Compound & Space group & Case & Functional & Remark & Result \\
\hline
tin silicide SnSi$_3$ & R3m & (11-20)-oriented surface, hydrogen-terminated film, 4.0 Å thick & WC & - & IP 5.00 eV \\
NiZnGa$_4$ intermetallic & C2/m & - & PET-OMat-S (machine-learned potential) & - & volume 17.1 Å³/atom \\
In2PBr & Pmn21 & - & PBE+D3(BJ) & - & a 3.853 Å; length of lattice vector b 11.14 Å; c lattice constant 5.476 Å; ρ$_{calc}$ 4.810 g/cm³; average nearest-neighbor distance ⟨d$_{NN}$⟩ 2.662 Å; average interlayer distance d 11.14 Å \\
Ta5NbW6 & Cm & - & DFT (PBE) & - & calculated band gap E$_g$ 0.00 eV \\
Al$_4$PAsSb$_2$ (11-20) & R3m & d$_{slab}$ = 6.3 Å & MACE-MPA-0 (machine-learned potential) & - & E$_{surf}$ 0.51 J/m^2 \\
magnesium cobalt sulfide MgCo$_2$S$_4$ & Fd-3m & - & HSE06 hybrid DFT & - & calculated largest eigenvalue gap in the neighborhood of the Fermi level 1.896 eV; calculated occupied-unoccupied gap 1.896 eV \\
Ga$_3$Al$_3$P$_5$As & P1 & neutral Al vacancy (VAl) (next to 1 As and 3 P), calculated in a cell of 24 atoms & HSEsol & doubtful & net magnetic moment of the simulation cell (spin only) 0.500 μB; largest local magnetic moment (spin contribution) 0.208 μB \\
Ge$_3$Si$_3$N$_8$ & R3 & neutral N vacancy (VN) (next to 3 Si), 28-atom supercell, elemental reference states & MACE-MPA-0+D3(BJ) (machine-learned potential) & - & formation energy E$_f$ 4.62 eV \\
lutetium nickel phosphide LuNiP & F-43m & (110)-oriented surface, d$_{slab}$ = 6.1 Å & DFT (PBE) & - & E$_{surf}$ 1.50 J/m^2 \\
bismuth gallium sulfide BiGaS$_3$ & - & free-standing 2D crystal & RPBE & - & electron affinity χ 4.52 eV \\
NaLiNb2O6 & R3 & - & MACE-MPA-0 (machine-learned potential) & - & G$_{Hill}$ 39.34 GPa; E$_{Hill}$ 102.5 GPa; energy relative to the composition-weighted average of LiNbO$_3$ and NaNbO$_3$ in their R3c forms 13.18 meV atom⁻¹; VRH Poisson's ratio 0.303; longitudinal sound velocity v$_l$ (polycrystalline) 5.680 km/s; polycrystalline transverse sound velocity 3.019 km/s \\
HfTiGe2Si2 & F222 & (110) surface, 8.6 Å film & PET-OMat-S (machine-learned potential) & - & E$_{surf}$ 1.74 J/m^2 \\